First-principles data

Crystal, Space group, Functional, Remark, Net moment [μB/atom]
FeCrO(PO4), C2/c, r2SCAN+U, -, 0.00
KZr3C2S2, R-3m, r2SCAN meta-GGA, -, 0.00
LiSbN2, I4_1/amd, r2SCAN+rVV10, -, 0.00
Ge23WN32, R-3m, r2SCAN meta-GGA, -, 0.00
HgInPSe, Pmn2_1, r2SCAN meta-GGA, -, 0.00
V14Mo14O76Te, P1, r2SCAN+rVV10, the magnetic order is undecided, 0.06
Ho3Pt2, P4/mbm, r2SCAN meta-GGA, 4f moments left out, 0.00
LiLa3SnTe3, P2_1/m, r2SCAN+rVV10, -, 0.00
Sc3ZrC2SbHF, P63mc, r2SCAN meta-GGA, -, 0.00
CsRbSi2Te4, Fmm2, r2SCAN meta-GGA, -, 0.00
Hg11Cd15Te20Se6, R3m, r2SCAN+rVV10, -, 0.00
MgAg7BeIn23As16Se16, P1, HSEsol, -, 0.00
OsIr, P-3m1, r2SCAN meta-GGA, -, 0.00
Sc4Si3, I-43d, r2SCAN+rVV10, -, 0.00
TiAuAl, P6_3/mmc, r2SCAN meta-GGA, -, 0.00
ZrVGe, I4/mmm, r2SCAN meta-GGA, -, 0.00
Pb3TaF11, Cmcm, r2SCAN+rVV10, -, 0.00
K(HNO3)2(NO3), P1, r2SCAN+rVV10, -, 0.00
LiYMo6S8, P-1, r2SCAN+rVV10, -, 0.00
Pd5AlSi, P4/mmm, r2SCAN meta-GGA, -, 0.00
Na3Fe6Co18SiP14, Cmm2, r2SCAN meta-GGA, -, 0.00
TlLuF6, R-3, r2SCAN meta-GGA, -, 0.00
MgCrZr2N4, I4/mmm, r2SCAN meta-GGA, -, 0.37
Sc5Ir4Sn, P4/m, DFT (PBEsol), -, 0.00